Au3PtRu2V2 (space group Fmmm) by GGA-PBEsol (remark: doubtful: the cell and its end members may not have kept one structure) -> energy relative to the composition-weighted average of VRuPt2 and VRuAu2 in their P4/mmm forms 24.89 meV per atom